Calculated properties

At the DFT-PBE level, ordered AlP0.375As0.625 in Cm (Cm ordering, 33% unlike pairs) shows a V/N of 22.5 Å³/atom.